1. substrate-free ultrathin HfO$_{2}$ film (polar orthorhombic Pmn21 parent phase, (011) orientation, 5 cation layers), planes indexed using lattice constants 3.4, 5.1, 3.8 Å, surface oxygen replaced by NH, 2 on each face of the 43 Å² cell: one-shot HSE06 on r2SCAN+rVV10 orbitals and geometries (remark: not checked against measurements; it may have no barrier to the lower form; sensitive to the arrangement of H; only metastable; the k-mesh can miss a band edge) χ (bulk CBM, P⁺ surface) 0.84 eV, E$_{vac}$ − E$_{CBM}$(bulk) at the negative polar face 3.01 eV